HSE03 gives RbCdP (P-6m2) (with the lattice vectors of CsCdP) a calculated band gap of 0.4 eV.